First-principles data

formula & method & distance to the nearest Al atom (at the easiest hop's saddle) [Å] & height above the clean surface's outermost atom (at the easiest hop's saddle) [Å] & Bader charge (at the easiest hop's saddle) [e] & magnitude of its Hirshfeld spin moment (at the easiest hop's saddle) [μB] \\
\hline
a single Si adatom on Al(110) & r2SCAN+rVV10 & 2.42 & 1.16 & -1.77 & 0.00 \\